Mn3Al10 (P63/mmc, #194), at 600 K
functional: DFT-r2SCAN
phonon frequency at which cumulative κ_lat reaches 50% of the total: 88 cm-1
phonon frequency at which cumulative κ_lat reaches 90% of the total: 200 cm-1

CaIn2Se4 (Cccm, #66), at 600 K
functional: r2SCAN+rVV10
phonon frequency at which cumulative κ_lat reaches 50% of the total: 35 cm-1
phonon frequency at which cumulative κ_lat reaches 90% of the total: 104 cm-1